First-principles data

[rev-vdW-DF2] CH2OH adsorbed on Ru(0001) already carrying 5.9 CO adsorbates per square nanometre, in-plane cell area 1.02 nm²: d(C_ads–Ru_surf), shortest = 2.17 angstrom, d(H_ads–Ru_surf), shortest = 1.94 angstrom, d(O_ads–Ru_surf), shortest = 2.27 angstrom, longest intra-adsorbate C-H bond length = 1.16 angstrom, C-O bond length of the adsorbed species = 1.45 angstrom, O-H bond length of the adsorbed species = 0.99 angstrom